| Compound | Case | Method | Length of the new Hf-Cl bond in the product [Å] | Length of the new O-H bond in the product [Å] |
|---|---|---|---|---|
| α-cristobalite SiO₂(101) surface with 4.9 single silanols/nm² | etch step (*O)2HfF2 + HCl(g) → (*O)HfClF2···*OH (HCl adding across the Hf-O back bond; once the site has reacted with 1 HF; Hf in place of the reacting Si atom; the site also has a dative bond to *OH), 1.63 nm² surface cell | r2SCAN+rVV10 | 2.46 | 0.99 |